Computed values

optB88-vdW gives a neutral Te vacancy (site 5 of 6) in a sheet of Bi3SbTe6 (20-atom cell) (remark: doubtful) an ionization potential (IP) of 4.95 eV. BLYP gives the (001) surface of ZrGeO4 [I41/a] (10.5 Å film) an ionization potential (IP) of 7.39 eV. DFT (LDA) gives In<sub>2</sub>GaSbAs<sub>2</sub>(11-20) [P3m1, #156] (t<sub>film</sub> = 8.8 Å) an ionization potential (IP) of 5.00 eV. HSE06@PBE predicts that a sheet of WMoO4 [Cm] (2 layers) has an ionization potential (IP) of 6.73 eV.